Calculated properties

Calculations on Mo incorporated on the Al sublattice (Mo_Al) (12-fold site) in epsilon-Al8Fe5 (1 in 16) with SevenNet-0 (machine-learned potential) yield a substitution energy of 0.4 eV.
Calculations on Nb incorporated on the Ti sublattice (Nb_Ti) in tetragonal Co3TaTi2 [P4/mmm] (1 in 8) with DFT-PBEsol yield a substitution energy of 1.0 eV.
With r²SCAN-L, we obtain for Ti incorporated on the Zr sublattice (Ti_Zr) in cubic GaCuZr [F-43m] (1 in 8) (remark: doubtful: it includes the strain energy of another functional's geometry) a substitution energy of 0.6 eV.
With DFT (LDA), we obtain for Se incorporated on the S sublattice (Se_S) (next to 4 Zn) in trigonal Zn5MgS3Te3 [P3m1] (1 in 9) (remark: doubtful: it includes the strain energy of another functional's geometry) a substitution energy of 0.3 eV.
With DFT-r2SCAN, we obtain for Mo incorporated on the Pt sublattice (Mo_Pt) in L12 AgPt3 [Pm-3m] (1 in 24) (remark: doubtful) a substitution energy of -0.2 eV.
With DFT-PBEsol, we obtain for Pd substituting for Au in LaAuBi [P63/mmc] (1 in 12) a substitution energy of -0.1 eV.
Calculations on Au incorporated on the P sublattice (Au_P) in orthorhombic Cu2AgPS4 [Pmn21] (1 in 4) with DFT (LDA) (remark: doubtful: it includes the strain energy of another functional's geometry) yield a substitution energy of 2.7 eV.
Calculations on Si incorporated on the As sublattice (Si_As) in hexagonal CaBaAs2 [P-6m2] (1 in 16) with DFT-r2SCAN yield a substitution energy of 2.2 eV.
Calculations on Sn incorporated on the In sublattice (Sn_In) in hexagonal Pb3InZr5 [P63/mcm] (1 in 4) with r²SCAN+SOC (remark: doubtful: it includes the strain energy of another functional's geometry) yield a substitution energy of -0.5 eV.
With DFT-HSE06, we obtain for Nb incorporated on the Zr sublattice (Nb_Zr) (next to 2 C and 4 N) in tetragonal ZrHfCN [P4mm] (1 in 12) a substitution energy of 1.4 eV.
With DFT-HSE06, we obtain for Zn incorporated on the In sublattice (Zn_In) in tetragonal AlIn2Te4 [I-42m] (1 in 8) a substitution energy of -0.8 eV.
Calculations on Au substituting for Co in MoRuCoAl9 [R3] (1 in 4) with DFT-r2SCAN (remark: doubtful: the cells may differ in a second way, such as a distortion that only some of them made, so their differences needn't come from the stated change) yield a substitution energy of -0.2 eV.
With OFR2, we obtain for Zr substituting for La in Ba2LaTaO6 [R-3] (1 in 4) (remark: doubtful: it includes the strain energy of another functional's geometry) a substitution energy of 0.8 eV.
With PET-OMat-S (machine-learned potential), we obtain for Co incorporated on the Fe sublattice (Co_Fe) (next to 8 Fe) in cubic AlFe3 [Fm-3m] (1 in 24) a substitution energy of 0.1 eV.
Calculations on W incorporated on the Pd sublattice (W_Pd) in cubic Al2Pd [Fm-3m] (1 in 16) with DFT (LDA) (remark: doubtful: it includes the strain energy of another functional's geometry) yield a substitution energy of 4.1 eV.
With DFT-HSE06, we obtain for Se incorporated on the O sublattice (Se_O) in wurtzite ZnO (1 in 24) a substitution energy of 2.7 eV.
With DFT-r2SCAN, we obtain for Pd substituting for Cu in Cu2HgSnTe4 [I-42m] (1 in 8) a substitution energy of 0.2 eV.
Calculations on C incorporated on the Zn sublattice (C_Zn) in zinc-blende ZnTe (1 in 16) with r²SCAN+D3(BJ) yield a substitution energy of 5.7 eV.
With r²SCAN+rVV10, we obtain for Ag substituting for Au in La2Au [Pnma] (1 in 8) a substitution energy of 1.3 eV.
With DFT-r2SCAN, we obtain for Te incorporated on the Cu sublattice (Te_Cu) in wurtz-stannite CdCu2SiSe4 (1 in 8) a substitution energy of 2.3 eV.
Calculations on S incorporated on the Se sublattice (S_Se) (next to 3 Mg and 3 Sc) in trigonal ScMgSe2 [P-3m1] (1 in 18) with DFT-r2SCAN yield a substitution energy of -0.4 eV.
Calculations on As substituting for Ge in Sc5Ge2Te2 [Cmce] (1 in 8) with DFT (LDA) (remark: doubtful: it includes the strain energy of another functional's geometry) yield a substitution energy of -0.8 eV.
With DFT-PBEsol, we obtain for Si incorporated on the P sublattice (Si_P) (site 4 of 5) in monoclinic Al4In4P5Sb3 [Pm] (1 in 10) (remark: doubtful) a substitution energy of 1.3 eV.
Calculations on Zn incorporated on the Ti sublattice (Zn_Ti) in L12 Pt3Ti [Pm-3m] (1 in 8) with DFT-PBEsol (remark: doubtful) yield a substitution energy of 1.1 eV.